First-principles data

Ba4Hf3O10 [#139], electron transport | HSE06+SOC | 900 K Seebeck coefficient when doped to 1e+18 carriers per cubic centimeter: -691 μV/K | 900 K Seebeck coefficient when doped to 1e+19 carriers per cubic centimeter: -493 μV/K | 900 K Seebeck coefficient when doped to 1e+20 carriers per cubic centimeter: -300 μV/K | 900 K Seebeck coefficient when doped to 1e+21 carriers per cubic centimeter: -120 μV/K